Computed values

Crystal; Case; Theory; Remark; Result
clean Si(001)-(2×1) surface; band of the antisymmetric Ge-Si stretch of SiH2 bonded to two Ge (one mode per cell) at the reacting site after the step SiH2(g) → SiH2* (at the two atoms of one dimer (bare Ge and bare Ge)), 2.4 nm² supercell; r2SCAN+rVV10; "the product may have lower forms; less sure, as it couples to atoms that were held"; "harmonic vibrational frequency 318 1/cm; harmonic frequency with H replaced by D 309 1/cm"
amorphous SiO2 with a surface OH density of 4.1 nm⁻²; "loss peak (mostly the bend of OH bonded to Si; the lower in wavenumber of 2 such) in the infrared difference spectrum (after less before, reacting groups only, field normal to the surface, 20 cm-1 line width) of the step O-H* + O-Hf(C5H5)(NMe2)2* → (O)2Hf(C5H5)(NMe2)* + HNMe2 (earlier: HfCp(NMe2)3 binds at O-H and loses NMe2 as HNMe2), 1.5 nm² supercell"; r2SCAN+rVV10; "such values missed their lab check in r2SCAN+rVV10; one small patch, and a learned potential made the glass; the product may have lower forms"; harmonic vibrational frequency 1063 1/cm